First-principles data

[r2SCAN] Ir₃La₂Ge₅(010) surface (Ibam): r²SCAN adsorption energy E_ads of molecularly adsorbed H₂O = -0.84 eV
[r2SCAN] AgCu₇(110) surface (Pmmm): r²SCAN adsorption energy E_ads of molecularly adsorbed H₂O = -0.32 eV
[r2SCAN] CuPd₂Ta(001) surface (Pmmn): r²SCAN adsorption energy E_ads of molecularly adsorbed H₂O = -0.72 eV
[r2SCAN] LaSn2 (Cmmm), (010) surface: r²SCAN adsorption energy E_ads of molecularly adsorbed H₂O = -0.66 eV